compound & symmetry & system & method & remark & result \\
\hline
orthorhombic ordered Hf0.5Zr0.5O2 & Pmmn, orthorhombic & - & PBEsol & - & cell volume per atom 10.9 Å3/atom \\
B2 MgY & Pm-3m, cubic & - & PBE & - & electronic density of states near the Fermi level (within about 0.2 eV) 1.234 states/eV per atom; Fermi-surface average of v_F 2.944 10⁵ m/s \\
rhombohedral RuVO3 & R3c, rhombohedral & - & PBE & not the ground state & formation energy -1.56 eV atom⁻¹ \\
MoSnSe4 & - & 2D sheet & LDA & - & work function Φ 5.30 eV \\